V2GaC MAX phase, Au atom occupying a vanadium lattice site, 1/16 substitution / HSE / density of states within about 0.4 eV of the Fermi level: 0.440 states/eV per atom
triclinic Hf4SSe4Te3 (#1), Ta atom occupying a Hf lattice site (next to 2 Se and 4 Te), 1/8 substitution / DFT-LDA / density of states within about 0.4 eV of the Fermi level: 0.279 states/eV per atom
tetragonal Sc2MnAgC (#123) / r²SCAN (remark: not the ground state) / density of states within about 0.4 eV of the Fermi level: 0.499 states/eV per atom / spin polarisation near the Fermi level: -2.16 % / largest spin moment on one atom: 3.245 μB
tetragonal Fe2CoNi9 (#123) / r2SCAN+rVV10 / density of states within about 0.4 eV of the Fermi level: 0.768 states/eV per atom / spin polarisation near the Fermi level: -65.28 % / largest spin moment on one atom: 3.182 μB
trigonal La2AsBr2 (#164) / r2SCAN+D3(BJ) / density of states within about 0.4 eV of the Fermi level: 0.341 states/eV per atom
MgZr6Bi2 (P31m), neutral Bi vacancy, 27-atom cell / HSE / density of states within about 0.4 eV of the Fermi level: 0.682 states/eV per atom
tetragonal HfZrAg (#129), Pb atom occupying an Ag lattice site, 1/8 substitution / vdW-DF-cx / density of states within about 0.4 eV of the Fermi level: 0.892 states/eV per atom
VWCr2 (P4/mmm) / DFT-LDA / density of states within about 0.4 eV of the Fermi level: 0.631 states/eV per atom
Nb12Se3S (Fm-3) / DFT-LDA / density of states within about 0.4 eV of the Fermi level: 0.580 states/eV per atom
cubic ScVF6 (#225) / r²SCAN (remark: doubtful: the run may have ended in a false, metastable or unconverged electronic or spin state) / density of states within about 0.4 eV of the Fermi level: 0.501 states/eV per atom / spin polarisation near the Fermi level: 100 %
Ca2Ru3CoB4 (P-4m2), C substituting for B (next to 4 Ru), 1 in 16 / r²SCAN / density of states within about 0.4 eV of the Fermi level: 0.425 states/eV per atom
orthorhombic Au4InBi (#63), Pb atom occupying an In lattice site, doped with 12.5% lead / HISS (remark: doubtful) / density of states within about 0.4 eV of the Fermi level: 0.271 states/eV per atom
LaMnSiN (P4/nmm), Fe substituting for Mn, 1 in 8 / GGA-PBEsol / density of states within about 0.4 eV of the Fermi level: 0.438 states/eV per atom / spin polarisation near the Fermi level: 21.67 % / net spin moment of the cell: 10.73 μB / largest spin moment on one atom: 1.648 μB
gamma-MoC (P-6m2), Si substituting for Mo, 1 in 18 / HSE / density of states within about 0.4 eV of the Fermi level: 0.207 states/eV per atom
monoclinic Hf3CoSi3 (#12) / DFT-LDA (remark: doubtful: the average over energy may be far from the value at the Fermi level itself, and can even change the other way) / density of states within about 0.4 eV of the Fermi level: 0.511 states/eV per atom
tetragonal La2AgZn3Ga4 (#115) / HSE / density of states within about 0.4 eV of the Fermi level: 0.291 states/eV per atom
orthorhombic Hf18BiSi11 (#38) / GGA-PBEsol / density of states within about 0.4 eV of the Fermi level: 0.634 states/eV per atom
orthorhombic La5AuSn2 (#55), Sb atom occupying a Sn lattice site, doped with 12.5% antimony / WC / density of states within about 0.4 eV of the Fermi level: 1.076 states/eV per atom
tetragonal Ag3Cu3Sn2 (#99), Cd atom occupying a Sn lattice site (next to 4 Ag and 8 Cu), 1/8 substitution / r²SCAN / density of states within about 0.4 eV of the Fermi level: 0.251 states/eV per atom
CuMoO4-III (P-1), Ru substituting for Mo, 1 in 4 / GGA-PBEsol (remark: not the ground state) / density of states within about 0.4 eV of the Fermi level: 0.372 states/eV per atom / net spin moment of the cell: 0.027 μB / largest spin moment on one atom: 0.448 μB
triclinic Mg5Zn4Al4 (#2), neutral Zn antisite on the Mg site (4-fold site), simulation box of 26 atoms / optB88-vdW / density of states within about 0.4 eV of the Fermi level: 0.382 states/eV per atom
TaW3Se6Te2 (P-6m2), Nb substituting for W (next to 3 Se and 3 Te), 1 in 9 / HSE / density of states within about 0.4 eV of the Fermi level: 0.280 states/eV per atom
V2MnSn5Si (C2) / r²SCAN (remark: doubtful) / density of states within about 0.4 eV of the Fermi level: 0.484 states/eV per atom / spin polarisation near the Fermi level: -17.92 % / largest spin moment on one atom: 3.473 μB
rhombohedral Mg3Zr2 (#166) / HSE / density of states within about 0.4 eV of the Fermi level: 0.527 states/eV per atom / shear modulus (Hill average): 25.22 GPa / Young's modulus (Hill average): 65.70 GPa / elastic constant C11: 119.2 GPa / elastic constant C12: 32.94 GPa / elastic constant C13: 17.66 GPa